Calculated properties

With r2SCAN meta-GGA, we obtain for orthorhombic Ga$_2$O$_5$Sr$_2$ (Pbca, No. 61) a mean atomic volume of 14.3 Å^3/atom.
With r2SCAN meta-GGA, we obtain for hexagonal Ga$_2$KPt$_3$ (P6/mmm, No. 191) an E$_{form}$ of -0.63 eV atom⁻¹.
With r2SCAN meta-GGA, we obtain for H$_{i}$ in monoclinic Ga$_{21}$Ho$_4$Ni$_{10}$ (C2/m, No. 12) (remark: 4f moments left out) a binding energy of a single interstitial H atom of -0.27 eV, a V(host + one H atom) − V(host) of 3.2 Å^3 and a total magnetic moment of the cell with one extra H atom relative to the pristine cell of 0.00 μ_B.
Calculations on orthorhombic DyRhSb (Pnma, No. 62) with r2SCAN meta-GGA yield an E$_{form}$ of -1.12 eV atom⁻¹.
With r2SCAN meta-GGA, we obtain for the (201) surface of Ta7Nb5 (Cmmm) (remark: on (201), with the saddle 0.57 eV below the gas) an activation barrier E$_a$ for dissociative adsorption of H$_2$O(g) calculated with the r2SCAN functional of 0.00 eV.
Calculations on TiNbN2 (P4/mmm) with r2SCAN meta-GGA yield a bulk modulus K of 311 GPa.
With a fit to the RPA's screening (on r²SCAN's bands), we obtain for tetragonal In$_2$Se$_2$Te (I4$_1$md, No. 109) a screening parameter μ of 1.13 Å⁻¹.
With r²SCAN+rVV10, we obtain for cubic In$_2$O$_7$Ti$_2$ (Fd-3m, No. 227) a crystallographic density D$_x$ of 5.95 g/cm3, an E$_{compound}$ − E$_{competing}$ phases of 106 meV atom⁻¹ and an E$_{coh}$ per atom of 5.78 eV atom⁻¹.